Simulation summary

crystal & space group & method & bulk modulus [GPa] \\
\hline
B4 Cr1 Ti1 & Immm & DFT (r2SCAN) & 243 \\
Y5ScAl4 & P4/mmm & DFT (r2SCAN) & 61 \\
CaNbWO6 & Pc & r2SCAN+U & 160 \\
B4 O8 U1 & C2/c & r2SCAN+U & 168 \\
ScVO2(SeO3)2 & P21/c & DFT (r2SCAN) & 42 \\
Cu3MoTe4 & P-43m & r2SCAN+rVV10 & 31 \\
O1 Sc1 & P6₃/mmc & DFT (r2SCAN) & 191 \\
Sr8Sb4OF2 & I4/mmm & r2SCAN+rVV10 & 47 \\
B2 Co1 Cu2 O6 & P2₁/c & r2SCAN+U & 112 \\
ThCr2Si2-type PrNi₂As₂ & I4/mmm & DFT (r2SCAN) & 111 \\
Ca2 Ga1 Mg3 & R-3m & DFT (r2SCAN) & 36 \\
KUO2(NO3)3 & C2/c & DFT (r2SCAN) & 14 \\
As1 Ca1 F1 Ru1 & P4/nmm & DFT (r2SCAN) & 90 \\
Bi1 Co1 Ti1 & F-43m & DFT (r2SCAN) & 136 \\
Mg4Rh2GaAl & P-6m2 & DFT (r2SCAN) & 88 \\
Ag4 Ba3 Ca4 & Immm & DFT (r2SCAN) & 23 \\